Computed values

Tm3Ni6Al2 (No. 229) by DFT (r2SCAN) -> plasma frequency 2.32 eV, v_F,rms 2.58 ×10⁵ m/s, figure of merit ρ_0λ 27.1 ×10⁻¹⁶ Ω m²
LaRuIrB2 (No. 119) by DFT (r2SCAN) -> imaginary part of the interband dielectric function at 3 eV 12, imaginary part of the interband dielectric function at 5 eV 8.9